Calculated properties

Formula, Space group, Case, Functional, Remark, Result
orthorhombic AgIn2SbTe2, Cmc21, -, r²SCAN, -, formation enthalpy -0.3 eV/atom
triclinic SrPt5Sb, P-1, -, r²SCAN, -, cell parameter a 5.381 angstrom; lattice parameter b 5.396 angstrom; unit-cell parameter c 10.76 angstrom
La3Rh9P2, P-3m1, "neutral P vacancy, 28-atom cell, from the pure elements", HSE06, doubtful: it includes the strain energy of another functional's geometry, E_f 4.7 eV
L12 PtCu3, -, "vanadium atom occupying a Pt lattice site, 1/8 substitution", HSE06, doubtful: it includes the strain energy of another functional's geometry, energy of substitution 0.8 eV
TlGaSe2, I4/mcm, "(100) surface, 4.0 Å film", LDA, -, conduction band minimum below the vacuum level 5.0 eV
rhombohedral Sc8Bi3AsTe4, R-3m, "neutral Bi on the Te site (site 2 of 2), relative to the pure elements, supercell of 32 atoms", MACE-MPA-0 (machine-learned potential), -, E_f 1.0 eV
orthorhombic La2Pd3AgP4, C222, "Au atom occupying a Pd lattice site (4-fold site), 1/9 substitution", r²SCAN, -, cell parameter a 6.186 angstrom; lattice parameter b 6.203 angstrom; unit-cell parameter c 9.718 angstrom; average distance from the impurity site to the 4 nearest atoms 2.642 angstrom; relative variation of the volume per atom 0.895 %
Ni3Ga2Al, P4/mmm, "(110) surface, 4.0 Å film", HSE12, -, work function Φ 4.8 eV
orthorhombic Ca3ZnCd3, Imm2, -, PBEsol, -, cell volume per atom 26 Å³/atom
trigonal Pt4Cu2Al9, P3m1, "neutral missing Pt atom (site 3 of 4), supercell size: 45 atoms", HSE12s, -, average DOS within approximately ±0.4 eV of the Fermi level 0.186 states/eV per atom
Ta2NbP3, -, "(10-10) thin film, approximately 10 Å in thickness, {11-20}-oriented in the parent hexagonal frame, titanium in place of the outermost tantalum", HSE06, -, average DOS within approximately ±0.2 eV of the Fermi level 0.455 states/eV per atom
rhombohedral Pt3Ni5, R3m, "(11-20) slab, 4.0 Å thick layer", PBEsol, -, average DOS within approximately ±0.2 eV of the Fermi level 1.762 states/eV per atom; DOS spin polarization near E_F -71.06 %; maximum atom-resolved spin moment 0.956 μB
tetragonal Ta3Ni2, I4/mmm, "(110) slab, 8.9 Å thick layer", OFR2, doubtful: it includes the strain energy of another functional's geometry, surface energy per unit area 2.6 J/m²
Sc3Pd2Ge4, C2/m, "neutral Sc vacancy (13-fold site), 27-atom cell", PBEsol, -, average DOS within approximately ±0.4 eV of the Fermi level 0.490 states/eV per atom
trigonal TaNbN2, P3m1, -, WC, -, average DOS within approximately ±0.4 eV of the Fermi level 0.205 states/eV per atom
MgHf4In5, P4/mmm, "neutral In-on-Mg antisite, 40-atom cell", r²SCAN, -, average outward breathing displacement of the defect's nearest neighbours 0.047 angstrom; largest displacement magnitude among host-lattice atoms 0.087 angstrom
HfTe4, P4/mcc, "(110) surface, 18.4 Å film", vdW-DF-cx, doubtful: it includes the strain energy of another functional's geometry, surface energy per unit area 0.3 J/m²
tetragonal ThOsSi3, I4mm, -, SevenNet-l3i5 (machine-learned potential), -, formation enthalpy -0.7 eV/atom
cubic MnAu2Ga, Fm-3m, "(110) slab, 8.9 Å thick layer", HSE06, doubtful: it includes the strain energy of another functional's geometry, surface energy per unit area 0.7 J/m²
L12 TiAl3, -, "Ge atom occupying an Al lattice site, 1/24 substitution", MS-PBEl, -, average DOS within approximately ±0.4 eV of the Fermi level 0.534 states/eV per atom
Na2Cu2CrTe4, C2/m, "(010) surface, 7.9 Å film", r2SCAN+rVV10, -, work function Φ 4.4 eV
triclinic Hf2Pt3Se5Te5, P1, -, r2SCAN+rVV10, -, average DOS within approximately ±0.4 eV of the Fermi level 0.287 states/eV per atom
NaHgPS4, I-4, "(100) surface, 15.9 Å film", HSE06, "doubtful: the cells may differ in a second way, such as a distortion that only some of them made, so their differences needn't come from the stated change", ionization energy 6.2 eV
cubic MgScNiCu, F-43m, "Cd atom occupying a Sc lattice site, 1/8 substitution", r²SCAN, -, energy of substitution 1.1 eV